Computed values

formula & symmetry & case & lab value & theory & remark & result \\
\hline
As1 In3 P2 & P-3m1, #164 & silicon substituting for phosphorus (Si_P), 1 in 8 & - & DFT (r2SCAN) & - & substitution energy 1.3 eV \\
perovskite lanthanum rhodium oxide(0 0 1) surface & - & 8.1 Å film & - & PET-MAD-S 1.6 (machine-learned potential) & - & surface energy 1.5 J/m² \\
Mo1 Nb1 Se4 & P-6m2, #187 & antimony substituting for selenium (Sb_Se) (next to 3 Mo), 25% Sb & - & rev-vdW-DF2 & doubtful & lattice constant c 12.77 Å \\
Fe1 Ni3 & I4/mmm, #139 & neutral nickel vacancy defect (Vac_Ni) (site 1 of 2), 32-atom cell, Ni-rich & - & DFT (PBE) & - & defect formation energy 1.5 eV \\
Si2CGe & Pmn21 & (100) surface, 8.4 Å film & - & DFT (PBEsol) & - & theoretical band gap 0.3 eV \\
calcium disilicide & - & (11-20) thin film, about 8 Å thick & - & DFT (PBE) & - & lattice constant a 4.927 Å; lattice constant b 6.738 Å; mean distance to the nearest neighbour 2.654 Å; height between the outermost atoms 6.371 Å \\
ScIn2GaO6 & R3 & - & - & SevenNet-0 (machine-learned potential) & - & elastic Debye temperature 461.6 K \\
In2GaAlO6 & R3 & Zr substituting for Al, 1 in 4 & - & DFT (PBE) & - & theoretical widest gap near the Fermi level 1.832 eV; theoretical gap between filled and empty levels 0.000 eV \\
wurtzite MgSe & P63mc & (10-10) surface, 11.0 Å film & - & DFT (LDA) & - & electron affinity 3.8 eV \\
CSi2 & Imma & (100) surface, 7.7 Å film & - & PET-OMat-S (machine-learned potential) & - & surface energy 1.0 J/m² \\
hcp Ru & P63/mmc & (11-20) surface, 9.5 Å film & - & DFT (PBE) & - & density of states within about 0.2 eV of the Fermi level 1.443 states/eV per atom \\
Al6P3As2Sb & C2 & (100) surface, 6.0 Å film & - & HSE03 & - & theoretical smallest direct gap 0.468 eV \\
ZrTiNiSi3 & Amm2 & (010) surface, 7.4 Å film & - & DFT (PBEsol) & - & work function 4.3 eV \\
Ge1 Si1 W1 & - & (100) thin film, about 8 Å thick, with C for the outermost Ge & - & DFT (PBEsol) & - & work function 4.8 eV \\
Al2 As2 Cs2 O7 & C2, #5 & nitrogen substituting for oxygen (N_O) (site 2 of 3), 1 in 14 & - & PBE0@PBE & doubtful & theoretical widest gap near the Fermi level 3.303 eV \\
MgZnO2 & P3m1 & (11-20) surface, 9.8 Å film & Mg0.5Zn0.5O (alloy): band gap = 4.5 eV (film, metastable solid solution) & WC & - & theoretical band gap 2.1 eV \\